crystal  symmetry  case  functional  remark  result  expt.
V3B2  P4/mbm  -  PBEsol  -  lattice parameter a 5.676 Å; unit-cell parameter c 2.984 Å  a = 5.745, c = 3.032 Å (D5a, tetragonal)
pyrite-type PdSe₂  -  Zr dopant on a Pd site (Zr_Pd), 1-in-8 replacement  r2SCAN  -  lattice parameter a 6.281 Å; average nearest-neighbor distance at the 6-coordinate dopant site 2.697 Å; relative variation of the volume per atom 2.120 %  -
PdSr₃  Cmcm, No. 63  Hf dopant on a Sr site (Hf_Sr) (14-fold site), 1-in-18 replacement  r2SCAN  -  lattice parameter a 4.221 Å; unit-cell parameter b 14.07 Å; unit-cell parameter c 10.38 Å; average nearest-neighbor distance at the 2-coordinate dopant site 2.548 Å; relative variation of the volume per atom -2.722 %  -
Ru₃MoV₂  P4/mmm, No. 123  -  PBEsol  -  lattice parameter a 2.882 Å; unit-cell parameter c 9.818 Å; D_calc 10.21 g/cm^3; average nearest-neighbour interatomic distance 2.557 Å; minimum distance between any two atoms 2.496 Å  -
Au₂Sr₂Ge₃  P2₁/m, No. 11  Zn dopant on a Ge site (Zn_Ge) (9-fold site), 1-in-12 replacement  r2SCAN  -  lattice parameter a 4.633 Å; unit-cell parameter b 7.187 Å; unit-cell parameter c 9.930 Å; average nearest-neighbor distance at the 9-coordinate dopant site 2.928 Å; relative variation of the volume per atom -0.248 %  -
AgPt₂  -  (112̄0)-oriented slab, film thickness ~12 Å, {110}-oriented with respect to the parent cubic axes  PBEsol  -  lattice parameter a 4.777 Å; unit-cell parameter b 7.019 Å; average nearest-neighbour interatomic distance 2.695 Å; thickness excluding van der Waals radii 11.30 Å  -
3R-TaSe2  R3m  -  r2SCAN+D3(BJ)  -  lattice parameter a 3.450 Å; unit-cell parameter c 19.30 Å; D_calc 8.489 g/cm^3; average nearest-neighbour interatomic distance 2.593 Å; average distance between Ta and its 6 nearest neighbours 2.593 Å  a = 3.428 Å (3R), density 8.6 g/cm³ (3R)
ScLaGeO₅  C2/c, No. 15  S dopant on an O site (S_O) (site 1 of 3), 3.33% S doping  HSE06  -  lattice parameter a 6.852 Å; unit-cell parameter b 9.334 Å; unit-cell parameter c 7.535 Å; average nearest-neighbor distance at the 3-coordinate dopant site 2.482 Å; relative variation of the volume per atom 2.819 %  -
ZnCd₅S₅Te  P3m1, No. 156  -  r2SCAN  -  lattice parameter a 4.173 Å; unit-cell parameter c 20.59 Å  -
Pd₃MnLa₂Sb₄  C222, No. 21  In dopant on a Sb site (In_Sb) (site 2 of 3), 1-in-12 replacement  PBEsol  not the ground state  lattice parameter a 6.371 Å; unit-cell parameter b 6.377 Å; unit-cell parameter c 10.93 Å; average nearest-neighbor distance at the 4-coordinate dopant site 2.696 Å; relative variation of the volume per atom -0.508 %  -
Al₄GaInAs₆  Pm, No. 6  B dopant on an Al site (B_Al) (site 2 of 4), 1-in-16 replacement  r2SCAN  -  lattice parameter a 6.998 Å; unit-cell parameter b 4.033 Å; unit-cell parameter c 9.888 Å; average nearest-neighbor distance at the 4-coordinate dopant site 2.178 Å; relative variation of the volume per atom -1.890 %  -
Ni₃Sb  Pm3̄n, No. 223  -  r2SCAN  -  lattice parameter a 4.678 Å  -